At the B3LYP-D4/C-PCM with no outer waters level, [PtCl2(OH)(H2O)]⁻ in aqueous solution (square planar, singlet) shows a shortest Pt–Cl bond distance of 2.343 Å, a longest Pt–Cl bond of 2.352 Å, a Pt–O distance to the hydroxido ligand of 1.990 Å and a Pt–O_w bond distance of 2.123 Å.